Computed values

With PET-OMat-S (machine-learned potential), we obtain for C15b MgLuNi4 a shear modulus (Hill average) of 64.82 GPa, a Young's modulus (Hill average) of 167.2 GPa, an elastic constant C11 of 199.7 GPa, an elastic constant C12 of 98.71 GPa, an elastic constant C44 of 76.60 GPa and a Poisson's ratio (Hill average) of 0.289.

With MACE-MPA-0 (machine-learned potential), we obtain for Ga3 Hf4 Nb1 [#139] a shear modulus (Hill average) of 36.25 GPa, a Young's modulus (Hill average) of 100.1 GPa, an elastic constant C11 of 195.5 GPa, an elastic constant C12 of 85.70 GPa, an elastic constant C13 of 130.3 GPa and an elastic constant C33 of 194.9 GPa.

Calculations on C3 Nb1 Ta1 V2 [#160] with MACE-MPA-0 (machine-learned potential) yield a shear modulus (Hill average) of 78.36 GPa, a Young's modulus (Hill average) of 213.9 GPa, an elastic constant C11 of 461.5 GPa, an elastic constant C12 of 165.8 GPa, an elastic constant C13 of 180.5 GPa and an elastic constant C33 of 397.6 GPa.

Calculations on Hf2 V1 [#12] with PET-OMat-S (machine-learned potential) (remark: doubtful: the cell is unstable against strain in DFT) yield a shear modulus (Hill average) of 21.26 GPa, a Young's modulus (Hill average) of 59.72 GPa, a Poisson's ratio (Hill average) of 0.405, a longitudinal speed of sound in a polycrystal of 3.379 km/s, a transverse speed of sound in a polycrystal of 1.352 km/s and an elastic Debye temperature of 169.6 K.

With PET-OMat-S (machine-learned potential), we obtain for Ag2CuIn2 [C2/m] a shear modulus (Hill average) of 15.23 GPa, a Young's modulus (Hill average) of 42.70 GPa, a Poisson's ratio (Hill average) of 0.402, a longitudinal speed of sound in a polycrystal of 3.217 km/s, a transverse speed of sound in a polycrystal of 1.304 km/s and an elastic Debye temperature of 165.1 K.

With MACE-MPA-0 (machine-learned potential), we obtain for O4 Rb3 Rh1 [#139] a shear modulus (Hill average) of 16.05 GPa, a Young's modulus (Hill average) of 41.27 GPa, an elastic constant C11 of 72.04 GPa, an elastic constant C12 of 35.83 GPa, an elastic constant C13 of 11.53 GPa and an elastic constant C33 of 44.31 GPa.

Calculations on In3 Mg1 Sr2 [#8] with MACE-MPA-0 (machine-learned potential) yield a shear modulus (Hill average) of 18.62 GPa, a Young's modulus (Hill average) of 46.08 GPa, a Poisson's ratio (Hill average) of 0.237, a longitudinal speed of sound in a polycrystal of 3.299 km/s, a transverse speed of sound in a polycrystal of 1.936 km/s and an elastic Debye temperature of 204.9 K.

With PET-OMat-S (machine-learned potential), we obtain for Ag2 Cu1 Sn1 Te4 [#40] a shear modulus (Hill average) of 10.27 GPa, a Young's modulus (Hill average) of 28.43 GPa, a highest zone-centre vibration of the computed cell of 167.1 cm⁻¹, an energy relative to the I-42m order of 0.714 meV/atom, a Poisson's ratio (Hill average) of 0.385 and a longitudinal speed of sound in a polycrystal of 3.034 km/s.

Calculations on Ca4SbSe2Cl [I4/mmm] with DFT (r2SCAN) yield a shear modulus (Hill average) of 28.93 GPa, a Young's modulus (Hill average) of 70.86 GPa, an elastic constant C11 of 102.2 GPa, an elastic constant C12 of 16.82 GPa and an elastic constant C13 of 16.99 GPa.

Calculations on C4 Hf3 Ta1 [#221] with PET-MAD-S 1.6 (machine-learned potential) yield a shear modulus (Hill average) of 170.2 GPa, a Young's modulus (Hill average) of 411.5 GPa, an elastic constant C11 of 539.1 GPa, an elastic constant C12 of 84.16 GPa, an elastic constant C44 of 139.9 GPa and a Poisson's ratio (Hill average) of 0.209.

With PET-OMAD-S (machine-learned potential), we obtain for Al2 As5 Ga1 In2 [#119] a shear modulus (Hill average) of 30.28 GPa, a Young's modulus (Hill average) of 77.82 GPa, an elastic constant C11 of 108.2 GPa, an elastic constant C12 of 26.34 GPa, an elastic constant C13 of 46.90 GPa and an elastic constant C33 of 86.41 GPa.

Calculations on Cd1 Hg3 S3 Te1 [#160] with DFT (LDA) yield a shear modulus (Hill average) of 12.98 GPa, a Young's modulus (Hill average) of 36.37 GPa, an elastic constant C11 of 80.70 GPa, an elastic constant C12 of 51.88 GPa, an elastic constant C13 of 48.76 GPa and an elastic constant C33 of 87.92 GPa.

With SevenNet-l3i5 (machine-learned potential), we obtain for Al2 Fe2 Ir2 Mn1 Ti1 [#115] a shear modulus (Hill average) of 75.10 GPa, a Young's modulus (Hill average) of 204.2 GPa, an elastic constant C11 of 368.5 GPa, an elastic constant C12 of 152.0 GPa, an elastic constant C13 of 215.7 GPa and an elastic constant C33 of 282.6 GPa.

With SevenNet-l3i5 (machine-learned potential), we obtain for Al1 Ga1 In2 Pd12 [#139] a shear modulus (Hill average) of 46.41 GPa, a Young's modulus (Hill average) of 126.6 GPa, an elastic constant C11 of 231.5 GPa, an elastic constant C12 of 99.47 GPa, an elastic constant C13 of 136.3 GPa and an elastic constant C33 of 189.1 GPa.

Calculations on As2 Ba1 Zn2 [#164] with DFT-PBEsol yield a shear modulus (Hill average) of 29.76 GPa, a Young's modulus (Hill average) of 76.33 GPa, an elastic constant C11 of 111.7 GPa, an elastic constant C12 of 28.18 GPa and an elastic constant C13 of 32.96 GPa.

Calculations on K5PdAgO2 [P4/mmm] with MACE-MPA-0 (machine-learned potential) yield a shear modulus (Hill average) of 10.05 GPa, a Young's modulus (Hill average) of 24.98 GPa, an elastic constant C11 of 31.31 GPa, an elastic constant C12 of 5.43 GPa, an elastic constant C13 of 6.51 GPa and an elastic constant C33 of 49.01 GPa.